Formula; System; Method; Remark; Result
(100)-oriented orthorhombic HfO2 on amorphous SiO2; "O atom (bonded to 2 Hf at 1.93 to 1.95 Å with an angle of 118°; 0.4 Å into the orthorhombic HfO2 from the interface) in a stack"; HSE06 ΔSCF; "atoms' shifts narrowly missed their lab check; one small model of the interface"; O 1s core-level shift relative to the mean binding energy inside orthorhombic HfO2 -0.76 eV
gaseous Ru(SiH2Cl)(tmm)Cl(CO)2; tmm: trimethylenemethane; ωB97X-D3(BJ); -; magnitude of the dipole moment 5.44 D